Calculations on a slab model of the orthorhombic Pca21 HfO2 (100) surface (free-standing, 6 cation layers) (bulk P along [001], HF surface density of 2 per 25 Å² on each of the two faces) with one-shot HSE06 on r2SCAN+rVV10 orbitals and geometries (remark: not checked against measurements; sensitive to the arrangement of H; the k-mesh can miss a band edge) yield a two-surface average ionization energy (IE) of 8.46 eV, an electron affinity averaged over both surfaces of 2.17 eV and a calculated electronic band gap (counting any surface states) of 6.29 eV.
With r2SCAN+rVV10, we obtain for a freestanding Al2O3 thin film with (100) surfaces and 6 cation layers derived from the bulk θ structure (C2/m) (indexing cell 11.8 × 2.9 × 5.6 Å, surface cell 2×1, H2O coverage per face: 5 per 33 Å²) (remark: not checked against measurements; some molecules are loosely bound and turn easily; sensitive to the arrangement of H; the k-mesh can miss a band edge) an ionization potential (IP) at the face with the higher vacuum level of 4.82 eV, an ionisation potential referenced to the lower of the two faces' vacuum levels of 4.79 eV, an EA (higher-vacuum-level surface) of 0.67 eV, an electron affinity χ at the face with the lower vacuum level of 0.64 eV and a calculated electronic band gap (counting any surface states) of 4.15 eV.
Calculations on a substrate-free film of 5 cation layers cut parallel to (10-10) from a wurtzite-type AlN crystal (P63mc) (clean slab) with HSE06 on r2SCAN+rVV10 geometries (remark: this method missed its lab check; the k-mesh can miss a band edge) yield an ionisation energy I from bulk E_v (mean of top and bottom faces) of 6.85 eV.
With one-shot HSE06 on r2SCAN+rVV10 orbitals and geometries, we obtain for a slab model of the monoclinic ZrO2 (100) surface (P21/c, free-standing, 6 cation layers) (HF coverage of 2 per 28 Å² on each side) (remark: not checked against measurements; sensitive to the arrangement of H; the k-mesh can miss a band edge) a two-surface average ionization energy (IE) of 8.67 eV, an electron affinity averaged over both surfaces of 3.18 eV and a calculated electronic band gap (counting any surface states) of 5.49 eV.